Computed values

| compound | symmetry | system | theory | remark | result |
|---|---|---|---|---|---|
| ZrAu$_4$Ag | C2/m | - | HSE06 hybrid DFT | doubtful: the cells may differ in a second way, such as a distortion that only some of them made, so their differences needn't come from the stated change | density of states within about 0.2 eV of the Fermi level 0.383 states/eV per atom |
| Zr$_6$PtSb$_2$ | P-62m | +2.4% (11-20) biaxial strain | r2SCAN+SOC | - | density of states within about 0.2 eV of the Fermi level 0.687 states/eV per atom; energy relative to the unstrained cell 15.50 meV/atom; mean in-plane stress, positive in tension 4.541 GPa |
| Ba$_2$Ir$_2$AgRhB$_4$ | C222 | - | r2SCAN meta-GGA | - | density of states within about 0.2 eV of the Fermi level 0.378 states/eV per atom |
| CaLaAuCu | P3m1 | lattice fixed to that of CaLaIrCu | r2SCAN+SOC | - | density of states within about 0.2 eV of the Fermi level 0.872 states/eV per atom; mean Fermi velocity 2.666 10⁵ m/s |
| LiCu$_3$ | Pm-3m | - | DFT (PBEsol) | - | density of states within about 0.2 eV of the Fermi level 0.344 states/eV per atom |
| Ti3NbN4 | I4/mmm | - | r2SCAN+SOC | - | density of states within about 0.2 eV of the Fermi level 0.432 states/eV per atom |
| PtCu$_4$ | I4/m | - | DFT (PBEsol) | - | density of states within about 0.2 eV of the Fermi level 0.336 states/eV per atom; shear modulus (Hill average) 57.33 GPa; Young's modulus (Hill average) 156.3 GPa; elastic constant C11 252.8 GPa; elastic constant C12 149.2 GPa; elastic constant C13 169.7 GPa |
| Pt$_2$Cu | I4/mmm | - | DFT-LDA | - | density of states within about 0.2 eV of the Fermi level 1.204 states/eV per atom; mean Fermi velocity 3.558 10⁵ m/s |
| YScPdPt | Amm2 | lattice fixed to that of YScPdCu | r2SCAN meta-GGA | - | density of states within about 0.2 eV of the Fermi level 0.670 states/eV per atom; mean Fermi velocity 4.310 10⁵ m/s; Drude plasma energy (mean over directions) 4.335 eV; resistivity times mean free path, ρλ (mean over directions) 13.14 10⁻¹⁶ Ω m² |
| TiVCo$_2$Bi$_2$ | P-4m2 | - | r2SCAN meta-GGA | doubtful | density of states within about 0.2 eV of the Fermi level 0.396 states/eV per atom; spin polarisation near the Fermi level 99.08 %; largest spin moment on one atom 1.990 μB |
| LuIr | P6$_3$/mmc | ε_[0001] = -2.4%, uniaxial | DFT (PBEsol) | - | density of states within about 0.2 eV of the Fermi level 0.949 states/eV per atom; mean Fermi velocity 4.126 10⁵ m/s; uniaxial stress, positive in tension -3.214 GPa |
| Mg$_2$Hf$_2$Ti | I4/mmm | - | DFT (PBEsol) | - | density of states within about 0.2 eV of the Fermi level 0.684 states/eV per atom; shear modulus (Hill average) 43.09 GPa; Young's modulus (Hill average) 107.6 GPa; elastic constant C11 163.2 GPa; elastic constant C12 17.06 GPa; elastic constant C13 45.06 GPa |